Task: estimate the BEEF-vdW on rev-vdW-DF2 geometries result for an ordered monolayer of the alkyne C8H6 (R-C≡CH → RCC* + ½ H2, R = phenyl) on clean W(110) (areal density 4.72 nm⁻², 2-molecule supercell) (remark: this kind of calculation missed its lab check; such changes were mostly too negative).
Answer: work function change upon coating -0.97 eV

Task: estimate the ωB97X-D3(BJ) result for gaseous TaH5⁺ (doublet, rearranged, cation of: tantalum pentahydride).
Answer: minimum Ta-H distance 1.726 Å

Q: What does HSE06 give for a Si dangling bond (backed by two Si and one Ge) with added H near the interface of HfO2/SiO2 on Si0.5Ge0.5(001) strained to Si (0.6 Å below interface 1 on the Si0.5Ge0.5 side, top SiO2/Si0.5Ge0.5(001) interface) (remark: one site in one model; a lower structure may be missing; this method missed its lab check)?
A: The binding energy (positive if bound) relative to interstitial H 6.7 Å into the Si0.5Ge0.5 (Fermi level at mid-gap of Si0.5Ge0.5) is 2.52 eV and the binding energy (positive if bound) relative to interstitial H 6.7 Å into the Si0.5Ge0.5 (Fermi level at the CBM of Si0.5Ge0.5) is 1.78 eV.

Q: What does LDA give for Mn at the Σ27 (115)[1-10] symmetric tilt grain boundary in fcc Cu (replacing Cu, 3.01 solute atoms per nm²) (remark: may depend on the cell's size)?
A: The Mn impurity moment is 3.38 μB.

Task: estimate the transition-state theory on r2SCAN+rVV10 result for the reaction Si-O + H2O → Si-OH + H-O of one molecule with one Si-O bond in low-density amorphous form of SiO2 (for one representative 1.61 Å Si–O bond, attacked Si coordinated by 4 O, leaving O by 2 Si, Si–O–Si angle 146°) (remark: not checked against measurements; the glass is a bond-switching model; no tunnelling or back reaction).
Answer: log10 of the pre-exponential factor in s⁻¹ at 900 °C, including the zero-point contribution 10.8

Task: estimate the transition-state theory on ωB97M-V//r2SCAN+rVV10 result for the reaction C4H9S* + H2O → BuSH + OH* at a full inhibitor layer of butanethiol (bound by BuSH + OH* → C4H9S* + H2O; 2.7 per nm²) on amorphous TiO2 with 4.1 OH per 100 Å² of surface (1.46 nm² surface unit cell, gas-phase pressure of 10 Pa) (remark: r2SCAN+rVV10 missed its lab check on layers' densities and losses; one patch of a glass that a learned potential made).
Answer: Arrhenius activation energy for reaction from the adsorbed state (250 °C) 0.60 eV, base-10 logarithm of the unimolecular rate constant from the adsorbed state in s⁻¹ at 250 °C 6.7, log10 kr (reverse reaction, kr in s⁻¹) at 250 °C 5.6, Ea for desorption of the gaseous product (Arrhenius, 250 °C) 0.89 eV, lg(k_des/s⁻¹) for gaseous product desorption, T = 250 °C 8.7 and log10 of the reaction probability per surface collision at 250 °C -2.3

Q: What does LAK on r2SCAN geometries give for an O atom (bonded to 2 In, 1 Ga and 1 Zn at 2.04 to 2.25 Å) in amorphous multicomponent oxide with In, Ga and Zn cations in a mole ratio of 3:1:2 (non-defective cell, melt-quench realization 7) (remark: such values missed their lab check; a learned potential made the glass)?
A: The ¹⁷O quadrupole coupling constant (C_Q) is 4.08 MHz.

Task: estimate the r²SCAN result for the cubic stacking inclusion, four layers thick, on (0001) in hexagonal gallium nitride (GaN) in P63mc, No. 186 (for the two interfaces together).
Answer: expansion normal to the fault plane 0.018 Å and fault-induced potential step ΔV (electron potential energy), crossing towards the cation face -0.382 eV

Q: What does HSE06 give for Al_N in wurtzite AlN (charge -1, spin 1/2, about Cs symmetry, nucleus: Al with 3 N at 1.91 to 1.92 Å and 1 Al at 2.27 Å, 2.27 Å from the atom with the most spin) (remark: the isotropic part lacks core polarization)?
A: The smallest-magnitude principal value of the ²⁷Al hyperfine tensor is -22.8 MHz, the intermediate-magnitude principal value of the ²⁷Al hyperfine tensor is -23.4 MHz and the principal ²⁷Al hyperfine coupling of largest magnitude is -26.4 MHz.

Q: What does PBE0-D3(BJ) give for the gas-phase reaction Cd(NEtMe)2 → Cd(NEtMe) + NEtMe (remark: not checked against measurements)?
A: The bond-breaking enthalpy at 298 K is 202.8 kJ mol⁻¹ and the molar reaction entropy Δ_rS_m at 298 K and 1 bar is 201 J/(mol K).

Q: What does r²SCAN give for an O atom (bonded to 1 In, 1 Ga and 2 Zn; to 1 Ga and 2 Zn without the defect; 3.64 Å from the defect) at an O vacancy holding one H (charge -1; as H on metal; the missing O was bonded to 1 In, 2 Ga and 1 Zn; nearest metals Ga at 1.8 Å, Ga at 2.1 Å, In at 2.3 Å, Zn at 2.4 Å and In at 3.7 Å) in amorphous InGaZnO4 (remark: such values missed their lab check; a learned potential made the glass; metals trap two of the electrons, and in HSE06 such forms are almost never as stable as charge +1)?
A: The ¹⁷O quadrupole coupling constant (C_Q) is -4.25 MHz and the EFG tensor asymmetry is 0.75.

Task: estimate the PBEsol result for antipolar orthorhombic Pbca HfO2 with an aluminum cation fraction of 6.25% and a compensating oxygen-vacancy concentration of 1.56% of O sites (coherent with the (111) plane of the polar phase at +3% biaxial strain, in its own most stable orientation, one SQS supercell (Hf30Al2O63)) (remark: not checked against measurements).
Answer: smallest pseudocubic lattice constant 5.059 Å, intermediate pseudocubic lattice parameter 5.069 Å and long-axis lattice parameter of the pseudocubic cell 5.260 Å

Task: estimate the LDA on r2SCAN geometries result for slip by 1/3[2-1-10] on (0001) in GaAs in P63mc (in the shuffle set) (remark: not checked against measurements).
Answer: unstable stacking energy, atoms relaxed laterally as well as along the fault normal 1117 mJ/m²

Task: estimate the scalar-relativistic Hartree-Fock result for the Al + Se system (two neutral atoms in free space) (lowest electronic state found, relative to the separated-atom limit) (remark: not checked against measurements).
Answer: potential energy of interaction with the atoms 0.5 Å apart 905.8 eV, potential energy of interaction with the atoms 0.7 Å apart 303.2 eV, potential energy of interaction with the atoms 0.8 Å apart 182.9 eV, potential energy of interaction with the atoms 0.9 Å apart 116.3 eV, potential energy of interaction with the atoms 1 Å apart 77.16 eV and potential energy of interaction with the atoms 1.1 Å apart 52.35 eV

Task: estimate the ωB97M-V//ωB97X-D3(BJ) result for the gas-phase dissociative ionization e⁻ + Si(OH)(OEt)2 → Si(OEt)2⁺ + OH + 2 e⁻ (remark: not checked against measurements).
Answer: 0 K thermochemical limit for the reaction 11.57 eV

Task: estimate the CCSD(T)//ωB97X-D3(BJ) result for the gas-phase dissociative ionization e⁻ + iPrNH2 → NHiPr + H⁺ + 2 e⁻ (parent molecule: isopropylamine).
Answer: 0 K thermochemical limit for the reaction 17.86 eV